Computed values

According to WC, hexagonal close-packed Zn (remark: doubtful) has a N(E) within ~0.2 eV of EF of 0.181 states/eV per atom.
At the SCAN level, cubic InRhLi2 (space group F-43m) shows a N(E) within ~0.2 eV of EF of 0.334 states/eV per atom and an avg. Fermi velocity vF of 8.021 10⁵ m/s.
At the WC level, tetragonal Nb2VCN2 (space group I4/mmm) (on the lattice of ZrNb2CN2) shows a N(E) within ~0.2 eV of EF of 0.599 states/eV per atom.
At the DFT (PBE) level, YPt3 (space group Pm-3m) (on the lattice of ScPt3) shows a N(E) within ~0.2 eV of EF of 0.627 states/eV per atom and an avg. Fermi velocity vF of 4.327 10⁵ m/s.